LaPdZn2Si (space group Imm2), (100) surface, 8.5 Å film by MGGAC → calculated electronic band gap 0.00 eV
ScHfAu4 (space group C2/m), (010) surface, 8.8 Å film by vdW-DF3-opt2 → WF 4.38 eV
BaPbHf2O6 (space group Pmm2), N substituting for O (site 4 of 4), 8.33% N by PBEsol → calculated largest energy gap near the Fermi level 2.426 eV, calculated energy gap between occupied and unoccupied states 0.000 eV
Zr2HfSiC4 (space group P3m1), (11-20) surface plane, 6.9 Å slab by HSE06 → E_vac − E_VBM 3.48 eV
Sn4AuSb (space group C2/c), (001) surface plane, 5.9 Å slab by HSE06 (remark: doubtful: it includes the strain energy of another functional's geometry) → E_surf 0.21 J/m²
Al5Zn2Sr (space group Immm) by HSE03 (remark: doubtful) → DOS near E_F (about ±0.4 eV) 0.235 states/eV per atom
Pd2Y3 (space group R-3), Zr_Y (10-fold site), on 1 of 18 sublattice sites by SG4 (remark: doubtful: it includes the strain energy of another functional's geometry) → substitution energy E_sub 0.60 eV
CoTa3 (space group Pm-3n), Au_Co, on 1 of 8 sublattice sites by SCAN → DOS near E_F (about ±0.4 eV) 0.777 states/eV per atom